{"compound": "Al5As4P", "space_group": "#82", "method": "PET-OMAD-S (machine-learned potential)", "bulk modulus [GPa]": 70}
{"compound": "C32H34N2O2Te2", "space_group": "#2", "method": "rVV10", "bulk modulus [GPa]": 12}
{"compound": "SnNa2MgS4", "space_group": "#82", "system": "on the lattice of MgNa2SnSe4", "method": "hybrid DFT (HSE06)", "remark": "doubtful: it relaxed to a cell whose proportions differ from the given one's by over 8%", "bulk modulus [GPa]": 16}
{"compound": "NaZnP", "space_group": "P-6m2", "method": "optB88-vdW", "bulk modulus [GPa]": 41}
{"compound": "Ta3Mo5", "space_group": "P4/mmm", "method": "HSE12s", "bulk modulus [GPa]": 262}
{"compound": "Cu4IrMo", "space_group": "#216", "method": "PET-OMAD-S (machine-learned potential)", "bulk modulus [GPa]": 223}
{"compound": "BiOsSr2O6", "space_group": "#148", "system": "on the lattice of Ba2OsBiO6", "method": "DFT (r2SCAN)", "bulk modulus [GPa]": 104}
{"compound": "GdYAs2", "space_group": "R-3m", "method": "PET-OMat-S (machine-learned potential)", "bulk modulus [GPa]": 70}
{"compound": "PbPtMgLi", "space_group": "#216", "method": "hybrid DFT (HSE06)", "bulk modulus [GPa]": 79}
{"compound": "Ni2Fe7", "space_group": "#164", "method": "SevenNet-l3i5 (machine-learned potential)", "bulk modulus [GPa]": 93}
{"compound": "Sr2InBi5", "space_group": "I4/mmm", "method": "hybrid DFT (HSE06)", "bulk modulus [GPa]": 43}
{"compound": "PdRh6Co", "space_group": "#123", "method": "PET-OMat-S (machine-learned potential)", "bulk modulus [GPa]": 214}